| Compound | System | Functional | Remark | Energy of the heaped or upright form less the flat-lying form [eV] |
|---|---|---|---|---|
| In_3 on clean TiN(100) | prior to any reaction with the substrate | r²SCAN+rVV10 | this method missed its lab check | 0.91 |
| cluster of 6 Al atoms on the clean (100) surface of distorted cubic TaN | prior to any reaction with the substrate | r²SCAN+rVV10 | this method missed its lab check; a larger cell may hold a lower, longer shape; the slab's magnetism may be an artefact; a soft, vacancy-free slab, unlike the real crystal | 0.05 |
| Ti_2 adsorbed on F-covered α-cristobalite SiO2(101) (4.9 F/nm²) | prior to any reaction with the substrate | r²SCAN+rVV10 | this method missed its lab check; rests on an intact structure that is metastable against reacting with the surface; the flat form isn't level | 1.67 |
| a 5-atom Ru cluster on bare α-Al2O3(0001) | unreacted with the surface | r²SCAN+rVV10 | this method missed its lab check; the flat form isn't level | 0.25 |
| 4-atom Ti cluster on the bare, p(2×2)-reconstructed Si(100) surface with buckled dimers | prior to any reaction with the substrate | rev-vdW-DF2 | the same calculation in r2SCAN+rVV10 missed its lab check; may include a change of the surface itself; an atom lies within the surface; a much lower form may have been missed; the flat form isn't level | 1.25 |
| a 6-atom Ni cluster on monolayer MoS2 | unreacted with the surface | r²SCAN+rVV10 | this method missed its lab check | 0.64 |
| a 4-atom Cu cluster on bare RuO2(110) | unreacted with the surface | GGA-PBEsol | the same calculation in r2SCAN+rVV10 missed its lab check; the slab's magnetism may be an artefact | 0.85 |
| 5-atom tungsten cluster supported on bare β-Si3N4(0001) | prior to any reaction with the substrate | r²SCAN+rVV10 | this method missed its lab check; an atom lies within the surface; the surface is metastable, as it has a lower form; the flat form isn't level | 0.73 |